| Formula | Case | Theory | Remark | Result |
|---|---|---|---|---|
| a-InGaO (In:Ga = 2:1) | O atom (bonded to 2 In and 2 Ga at 1.98 to 2.19 Å), melt-quench model no. 4, without defects | DFT-r2SCAN | such values missed their lab check; a learned potential made the glass | quadrupole coupling C_Q of ¹⁷O 1.71 MHz; field-gradient asymmetry η 0.59 |
| amorphous Ga-Zn oxide (Ga:Zn = 1:2) | O atom (bonded to 2 Ga and 2 Zn; 3.32 Å from the defect) at interstitial H (charge -1; as a hydroxyl; nearest metals Ga at 2.3 Å, Zn at 2.4 Å, Ga at 2.6 Å, Ga at 2.7 Å and Zn at 2.8 Å) | LAK on r2SCAN geometries | such values missed their lab check; a learned potential made the glass; it may ionize in a larger cell; metals trap two of the electrons, and in HSE06 such forms are almost never as stable as charge +1 | quadrupole coupling C_Q of ¹⁷O -2.14 MHz |
| a-InGaO (In:Ga = 1:2) | O atom (bonded to 1 In and 3 Ga; 3.18 Å from the defect) at interstitial H (charge -1; as H on metal; nearest metals In at 1.9 Å, In at 2.0 Å, Ga at 3.2 Å, Ga at 3.2 Å and In at 3.5 Å) | DFT-r2SCAN | such values missed their lab check; a learned potential made the glass; usually not the lowest form at this charge; includes a lasting rearrangement of the glass | quadrupole coupling C_Q of ¹⁷O 1.71 MHz; field-gradient asymmetry η 0.52 |
| a-GaZnO (Ga:Zn = 2:1) | O atom (bonded to 2 Ga and 1 Zn; 3.03 Å from the defect) at an O vacancy (charge +2; the missing O was bonded to 2 Ga and 1 Zn; nearest metals Zn at 1.8 Å, Ga at 2.1 Å, Ga at 2.6 Å, Zn at 3.0 Å and Ga at 3.3 Å) | DFT-r2SCAN | such values missed their lab check; a learned potential made the glass | quadrupole coupling C_Q of ¹⁷O 5.97 MHz; field-gradient asymmetry η 0.15 |
| a-InGaO (In:Ga = 1:5) | O atom (bonded to 1 In and 2 Ga; 3.67 Å from the defect) at interstitial H (charge -1; as a hydroxyl; nearest metals Ga at 2.5 Å, Ga at 2.5 Å, Ga at 2.6 Å, Ga at 2.6 Å and Ga at 3.0 Å) | DFT-r2SCAN | such values missed their lab check; a learned potential made the glass; metals trap two of the electrons, and in HSE06 such forms are almost never as stable as charge +1 | quadrupole coupling C_Q of ¹⁷O 4.78 MHz; field-gradient asymmetry η 0.75 |
| amorphous-phase Ga₂O₃ | O atom (bonded to 3 Ga at 1.87 to 1.93 Å) (the highest in coupling of 3 such), melt-quench model no. 8, without defects | HSE06 on r2SCAN geometries | such values missed their lab check; a learned potential made the glass | quadrupole coupling C_Q of ¹⁷O 6.10 MHz |
| a-InZnO (In:Zn = 5:1) | O atom (bonded to 2 In and 1 Zn; to 3 In and 1 Zn without the defect; 2.61 Å from the defect) at interstitial H (charge +1; as a hydroxyl; nearest metals In at 2.6 Å, In at 2.7 Å, In at 2.8 Å, In at 2.9 Å and In at 3.0 Å) | HSE06 on r2SCAN geometries | such values missed their lab check; a learned potential made the glass | quadrupole coupling C_Q of ¹⁷O 3.49 MHz |
| non-crystalline In–Ga–Zn oxide with [In]:[Ga]:[Zn] = 2:3:1 | O atom (bonded to 2 Ga and 1 Zn at 1.83 to 1.97 Å), melt-quench model no. 8, without defects | HSE06 on r2SCAN geometries | such values missed their lab check; a learned potential made the glass | quadrupole coupling C_Q of ¹⁷O 5.55 MHz |